According to PBEsol on HSE06 geometries, P on Si's site next to interstitial C in 4H-SiC [P63mc] (4H polytype, charge +1, spin 1, on the hexagonal site of Si, about Cs symmetry) (remark: such values missed their lab check; not corrected for spin contamination; values under 150 MHz may be the supercell's) has a ZFS parameter D (spin-spin only) of 1916 MHz and a magnitude of the zero-field splitting parameter E (spin-spin contribution only) of 114 MHz.